Simulation summary

compound, space group, case, functional, remark, result
m-zirconium(IV) oxide, -, "complex formed by a Cl-on-O substitution and an Y-on-Zr substitution (ClO–YZr), charge +1, spin 1/2, on the O site with 3 Zr at a mean 2.09 Å, about C1 symmetry, nucleus: Zr with 7 O at 2.04 to 2.28 Å, 2.21 Å from the atom with the most spin", HSE06, this charge is never the stable one; the isotropic part lacks core polarization, axial ⁹¹Zr hyperfine coupling b (A∥ = a + 2b) 0.49 MHz
Co, P63/mmc, "cleavage on the (01-12) plane, cut between atomic planes 0.97 Å apart", PBEsol, not checked against measurements, "relaxed work of separation (both faces together, in the 1×1 cell) 6.01 J/m²; rigid work of separation (both faces together, unrelaxed) 6.16 J/m²; peak traction (in rigid separation) 37.7 GPa; opening at the peak traction 0.6 Å; rigid work of separation per broken bond 0.55 eV"
HfSiO4, I41/amd, "Al on Si's site next to Ti on Hf's site, charge +2, spin 3/2, about C1 symmetry, nucleus: O with 1 Si at 1.63 Å, 1 Hf at 2.27 Å and 1 Ti at 2.30 Å, 4.04 Å from the atom with the most spin", r2SCAN on HSE06 geometries, -, quadrupole coupling eQVzz/h of ¹⁷O 4.05 MHz; net spin on the atom (in its Voronoi cell) 0.357 electrons
amorphous InZnO_x (In/Zn = 2/1), -, "In atom (bonded to 5 O; 3.76 Å from the defect) at an O vacancy holding one H (charge +1; as H on metal; the missing O was bonded to 2 In and 2 Zn; nearest metals Zn at 1.8 Å, Zn at 2.0 Å, In at 2.1 Å, In at 3.0 Å and In at 3.7 Å)", r2SCAN, "such values missed their lab check, which had only other elements; a learned potential made the glass; includes a lasting rearrangement of the glass", quadrupole coupling C_Q of ¹¹⁵In 127 MHz; field-gradient asymmetry η 0.72
one Ta adatom on freestanding perfect 1H-MoS₂ monolayer with the in-plane lattice expanded by 6% biaxially, -, -, rev-vdW-DF2 on r2SCAN+rVV10 geometries, the same calculation in r2SCAN+rVV10 missed its lab check, "binding energy (at its deepest site, against the free atom, positive if bound) 6.45 eV"
MgCp2 adsorbed on bare β-Ga2O3(010), -, "coverage 0.73 per nm², intact", HSE06-D3//r2SCAN+rVV10, "not checked against measurements; partly dissociated, with a bond stretched by over 18%; the surface is metastable, as it has a lower form; a bond of the surface opens", adsorption energy (negative if bound) -4.39 eV
amorphous In₂O₃ (a-In₂O₃), -, "O atom (bonded to 4 In; 4.00 Å from the defect) at interstitial H (charge -1; as a hydroxyl; nearest metals In at 2.5 Å, In at 2.7 Å, In at 2.9 Å, In at 2.9 Å and In at 3.1 Å)", r2SCAN, "such values missed their lab check; a learned potential made the glass; the structure isn't a minimum in HSE06; it may ionize in a larger cell; metals trap two of the electrons, and in HSE06 such forms are almost never as stable as charge +1", quadrupole coupling C_Q of ¹⁷O 2.27 MHz; field-gradient asymmetry η 0.38
otherwise hydrogen-covered (110) surface of silicon, -, "reaction CH3* + H* → CH4(g) (recombinative desorption) at two top atoms that face each other across a trough (Si-CH3 and Ge-H), 1.25 nm² cell", transition-state theory on r2SCAN+rVV10, this method missed its lab check on barriers, "log10 of the rate constant of crossing the barrier in s⁻¹ (from the start of the path, 400 °C) -5.8; log10 of the rate constant of crossing the barrier in s⁻¹ (from the start of the path, 600 °C) -1.5; log10 of the rate constant of crossing the barrier in s⁻¹ (from the start of the path, 800 °C) 1.3; log10 of the rate constant of crossing the barrier in s⁻¹ (from the start of the path, 1000 °C) 3.1"